Computed values

r2SCAN+rVV10 run on fluorinated anatase TiO2(001), with 4.7 terminal F per nm², after replacing 0.8 O per nm² by 2 F each, 1.28 nm² cell (remark: a rebuilt layer, which a real surface needn't reach; from a provisional projection) finished: back-bond strength as mean ICOHP before modification, Ti–O bonds that stay intact at surface Ti bonding to 1 added F = -4.57 eV, mean ICOHP per intact Ti–O back bond in the modified surface, surface Ti carrying 1 added F = -4.24 eV